Computed values

Q: What does DFT (PBEsol) give for Cs3SnBi3 (P1) (remark: doubtful: it relaxed to a cell whose proportions differ from the given one's by over 8%)?
A: The average volume per atom is 46.2 Å³/atom.

Task: estimate the DFT (PBEsol) result for Ru4Al23Pb (Cm).
Answer: DOS within ~0.4 eV of E_F 0.304 states/eV per atom

Task: estimate the r²SCAN+rVV10 result for a (100)-oriented MgFe4Sn6 surface (I-42m) (film 9.8 angstroms in thickness) (remark: doubtful).
Answer: degree of spin polarisation around E_F -20.53 %

Q: What does DFT (PBEsol) give for a (10-10)-oriented PtTe surface (P63/mmc) (film 7.3 angstroms in thickness)?
A: The DOS within ~0.2 eV of E_F is 0.551 states/eV per atom.